Calculated properties

We ran r²SCAN on Y3RhSi3(001) (space group C2/m, monoclinic) (terminated by Y over Si) and found that its work function Φ is 3.05 eV.